Calculated properties

We ran r²SCAN on Ca$_5$Ge$_4$ [C2/m] and found that its avg. Bader vol. (Ca) is 15.8 Å^3 and its avg. Bader vol. (Ge) is 38.1 Å^3.
We ran r²SCAN on Ni$_8$Pd$_2$Cu [P$\bar{1}$] and found that its mean Bader effective charge Q$_B$ of Ni is 0.08 e, its mean Bader effective charge Q$_B$ of Pd is -0.35 e and its mean Bader effective charge Q$_B$ of Cu is 0.09 e.
When Tl$_2$RaS$_2$ [R$\bar{3}$m] is calculated with r2SCAN+rVV10, the average volume per atom is 32 Å^3/atom.
We ran r2SCAN+U+rVV10 on KTlFe2Br8 [P-1] and found that its average iron spin moment with its induced spin polarisation included is 5 Bohr magnetons.
We ran r²SCAN on CaLa$_4$Zn [P4/mmm] and found that its 11 component of the elastic stiffness tensor in Voigt notation is 51.1 GPa, its 12 component of the elastic stiffness tensor in Voigt notation is 8.5 GPa, its 13 component of the elastic stiffness tensor in Voigt notation is 20.0 GPa, its 33 component of the elastic stiffness tensor in Voigt notation is 34.7 GPa, its 44 component of the elastic stiffness tensor in Voigt notation is 24.1 GPa and its 66 component of the elastic stiffness tensor in Voigt notation is 12.8 GPa.
When FrUF6 [R-3] is calculated with r2SCAN+U, the energy separation to the next conduction band of the same spin is 0.00 eV, the separation between E$_c$↑ and E$_c$↓ is 0.05 eV, the density-of-states mass m$_d$* for holes is 33 m_0, the valence-band effective DOS at 300 K is 4.8e+21 cm⁻³, the splitting between the top valence band and the next same-spin band is 2.16 eV and the absolute energy difference between the majority- and minority-spin VBMs is 2.10 eV.
When BaPd$_2$InSb [P4/nmm] is calculated with r2SCAN+rVV10, the NN Pd–In separation is 2.71 Å, the NN Pd–Sb separation is 2.72 Å and the NN Ba–Pd separation is 3.51 Å.
We ran r2SCAN+rVV10 on USb [R$\bar{3}$m] and found that its 11 component of the elastic stiffness tensor in Voigt notation is 99.1 GPa, its 12 component of the elastic stiffness tensor in Voigt notation is 24.3 GPa, its 13 component of the elastic stiffness tensor in Voigt notation is 55.9 GPa, its 33 component of the elastic stiffness tensor in Voigt notation is 109 GPa, its 44 component of the elastic stiffness tensor in Voigt notation is 58.7 GPa and its 14 component of the elastic stiffness tensor in Voigt notation is -28.2 GPa.